{"compound": "Fe2NiH", "space_group": "Immm", "method": "r2SCAN", "theoretical density [g/cm3]": 7.74, "formation energy with respect to competing phases [meV atom⁻¹]": 78, "cohesive energy [eV/atom]": 4.05, "DOS(EF) [per eV per atom]": 0.51}
{"compound": "YNb3O6", "space_group": "R32", "method": "HSE06", "ΔEf [eV/atom]": -2.87}
{"compound": "monoclinic GaTe", "measured": "band gap 1.8 eV (layered, 0 K), density 5.44 g/cm³ (monoclinic)", "method": "HSE06+D3", "calculated min. direct gap [eV]": 1.57, "theoretical density [g/cm3]": 5.74, "formation energy with respect to competing phases [meV atom⁻¹]": -67}
{"compound": "scandium aluminum phosphide (ScAl7P8)", "space_group": "P-4m2, No. 115", "system": "(118) surface", "method": "r2SCAN", "surface energy per unit area [J m-2]": 0.99}
{"compound": "CsZnScS3", "space_group": "Pnma", "method": "r²SCAN+rVV10", "highest Γ-point phonon frequency without LO–TO splitting [cm^-1]": 372, "relative contribution of the strongest band to the total infrared intensity [%]": 32, "maximum IR mode intensity [km/mol per formula unit]": 781, "summed intensity of all IR-active modes per unit volume [km/mol per Å³]": 15.74}
{"compound": "potassium thallium scandium telluride (KTlSc4Te8)", "space_group": "R3m, No. 160", "system": "(10-17) surface", "method": "PBEsol", "surface energy per unit area [J m-2]": 0.29}
{"compound": "TlMoF4", "space_group": "P21/c", "method": "r2SCAN", "ΔEf [eV/atom]": -2.40}
{"compound": "lithium magnesium hafnium nitride (Li3MgHf12N16)", "space_group": "Im-3m, No. 229", "method": "r2SCAN", "optical transmission window width above the lowest-energy plasmon [eV]": 0.45, "width of the spectral range with hyperbolic behavior [eV]": 0.00, "CIELAB chroma": 47, "lightness L*": 37, "red–green coordinate a*": 46, "yellowness (b*)": -12}